Li2MnS2 [Ibam] | r²SCAN shifted to the HSE06 gap | onset of direct absorption at 1 per μm: 3.92 eV | theoretical onset above band gap: 0.25 eV | onset of direct absorption at 10 per μm: 3.93 eV | direct absorption at 589 nm: 0.00 per μm | efficiency of an ideal solar cell 0.5 μm thick by direct absorption: 0.1 %
Zr6PdAs2 [P-62m] | r²SCAN | interband ε2 (0.5 eV): 57 | interband ε2 (0.75 eV): 37 | interband ε2 (1 eV): 32 | interband ε2 (1.25 eV): 35 | interband ε2 (1.5 eV): 33 | interband ε2 (2 eV): 22